gas-phase reaction Nb(nPr)F4 → NbF4 + nPr
functional: PBE0-D3(BJ)
remark: not checked against measurements
bond dissociation enthalpy at 298 K: 212.7 kJ/mol
reaction entropy at 298 K and 1 bar: 190 J/(mol K)